Calculated properties

## hydroxylated monoclinic HfO₂(1̄11) surface (2.3 terminal OH/nm², 2.3 bridging OH/nm²), surface Hf atom (bonded to 7 O, and to O of the adsorbate; 1.8 Å below the adsorbate-free surface's top heavy atom) beside adsorbed atomic O, adsorbed at a surface density of 0.76 × 10¹⁴ per cm²
HSE06 ΔSCF on r2SCAN+rVV10 geometries results
remark: its lab check passed, but had no case like this; less sure for a transition metal in a compound
Hf 4f7/2 BE shift from the substrate signal: 0.17 eV